Simulation summary

We ran ωB97X-D3(BJ) on gaseous CFI3⁺ (doublet, rearranged, cation of: fluorotriiodomethane) and found that its lowest Hirshfeld spin population on one I atom is 0.00 and its highest Hirshfeld spin population on one I atom is 0.49. When gaseous SnBrI3⁻ (doublet, anion of: bromotriiodotin) is calculated with ωB97X-D3(BJ), the lowest Hirshfeld spin population on one I atom is 0.21 and the highest Hirshfeld spin population on one I atom is 0.25.